We ran HSE06+BSE on scandium dioxide (ScO2) (C2/m) and found that its binding energy of the first direct exciton is 1.062 eV, its lowest optically allowed excitonic transition energy is 4.396 eV and its BSE refractive index at 589 nm is 2.230.
When zirconium germanate (ZrGeO4) (I41/a) (-1.5% biaxial strain in the (001) plane) is calculated with HSE06+BSE, the binding energy of the first direct exciton is 0.578 eV, the lowest optically allowed excitonic transition energy is 5.625 eV and the BSE refractive index at 589 nm is 2.177.
When SrGeNb2O8 (C2/m) (-3% biaxial strain in the (001) plane) is calculated with HSE06+BSE, the binding energy of the first direct exciton is 1.261 eV, the lowest optically allowed excitonic transition energy is 4.740 eV and the BSE refractive index at 589 nm is 1.940.
We ran G0W0+BSE on KClF2 (P63/mmc) and found that its binding energy of the first direct exciton is 4.712 eV, its lowest optically allowed excitonic transition energy is 5.593 eV and its BSE refractive index at 589 nm is 1.436.
When zircon-type ScVO4 (I41/amd) (at 4 GPa) is calculated with HSE06+BSE, the binding energy of the first direct exciton is 0.469 eV and the BSE refractive index at 589 nm is 2.304.
We ran HSE06+BSE on magnesite (MgCO3) (R-3c) (-1.5% uniaxial strain along [1-100]) and found that its binding energy of the first direct exciton is 3.371 eV, its lowest optically allowed excitonic transition energy is 5.715 eV and its BSE refractive index at 589 nm is 1.712. When unstrained MgCO3 (calcite type, R-3c) is measured, the refractive index is 1.634 (geometric mean of ordinary (twice) and extraordinary indices).
We ran G0W0+BSE on antimony trifluoride (SbF3) (Ama2) (at 2 GPa) and found that its binding energy of the first direct exciton is 1.065 eV and its BSE refractive index at 589 nm is 1.822. In experiments on SbF3 (Ama2) at ambient pressure, the refractive index is 1.667 (at 589 nm, greatest principal value).
We ran HSE06+BSE on AlAsO4 (P3121) (-0.75% biaxial strain in the (0001) plane) and found that its binding energy of the first direct exciton is 1.490 eV, its lowest optically allowed excitonic transition energy is 5.358 eV and its BSE refractive index at 589 nm is 1.665. Experimentally, unstrained AlAsO4 (trigonal, P3121) has a refractive index of 1.596 (at 589.6 nm).